Computed values

Task: estimate the optB88-vdW//rev-vdW-DF2 result for the reaction AlH3Cl* + RuCl3* → RuHCl3* + AlH2Cl* on Ru(0001) (remark: the same calculation in rev-vdW-DF2 missed its lab check; only an estimate, as no saddle converged).
Answer: ΔE‡ from the separately adsorbed reactants 0.61 eV

Task: estimate the RPBE//rev-vdW-DF2 result for the surface step N2H4* + F* → NH2NH* + HF* on the (111) face of molybdenum (remark: a lower minimum lies just before the saddle).
Answer: ΔE‡ from the separately adsorbed reactants 0.73 eV